{"compound": "Pa3Rh3Sb4", "space_group": "I-43d", "system": "oxygen-for-antimony substitution", "method": "r2SCAN with HSE06 band edges", "(-/2-) thermodynamic transition level above the valence band edge [eV]": 0.54, "(-/2-) thermodynamic transition level below the conduction band edge [eV]": 0.37}
{"compound": "TlCd(NO2)3", "space_group": "R3", "system": "O vacancy, site 9b at 0.11 0.38 0.43", "method": "r2SCAN with HSE06 band edges", "unpaired-electron count n_unp at a net charge of +2": 0.00, "unpaired-electron count n_unp at a net charge of +1": 1, "unpaired-electron count n_unp at a net charge of 0": 2, "unpaired-electron count n_unp at a net charge of -1": 1}
{"compound": "θ-aluminum oxide", "system": "oxygen vacancy diffusion, 2+ charge state", "method": "HSE06", "remark": "not checked against measurements", "migration energy for a single jump over the third-shortest distance (2.70 Å) [eV]": 2.86}
{"compound": "CdSn(As1−xPx)2 (x = 0.375)", "space_group": "I-42d", "system": "randomly substituted solid solution", "method": "r2SCAN+rVV10", "mixing enthalpy [meV atom⁻¹]": 3.0, "regular-solution interaction parameter [eV per shared site]": 0.025, "density [g cm⁻³]": 5.37, "relative volume deviation from Vegard's law [%]": -0.1}